## amorphous InGaZnO4 of low density (5.53 g/cm³), Zn atom (bonded to 4 O at 1.96 to 2.04 Å), defect-free, quenched sample 4
HSE06 on r²SCAN geometries results
remark: such values missed their lab check; a learned potential made the glass
zinc-67 quadrupolar coupling C_Q: -11.3 MHz

## α-quartz SiO2 (#154), C–C complex (C_O–C_Si), charge +1, spin 1/2, about C1 symmetry, nucleus: Si with 3 O at 1.60 to 1.62 Å and 1 C at 1.93 Å, 1.93 Å from the atom with the most spin
PBEsol on HSE06 geometries results
∫(ρ↑ − ρ↓) dV over the atom's Voronoi cell: 0.010 electrons

## ferroelectric orthorhombic HfO2, Si on the O site (Si_O), on the 4a site with 3 Hf + 1 O neighbours at a mean 2.21 Å
DD-RSH-CAM results
(2+/0) charge transition level above the VBM: 4.75 eV
(2+/0) charge transition level below the CBM: 2.35 eV
(0/2-) charge transition level above the VBM: 5.38 eV
(0/2-) charge transition level below the CBM: 1.73 eV

## c-Si, interstitial Fe (Fe_i), in the lowest form on its migration path
r2SCAN results
remark: this method missed its lab check
one third of the trace of the isotropic elastic dipole tensor, Tr(P)/3, in the 0 charge state (positive if the defect expands the lattice): 0.1 eV

## CH2F2 adsorbed on Ru(0001), with a quarter layer of O in hcp hollows (2×2), coverage 0.99 per nm², intact
r²SCAN+rVV10 results
remark: not checked against measurements
electronic adsorption energy ΔE_ads, exothermic negative: -0.52 eV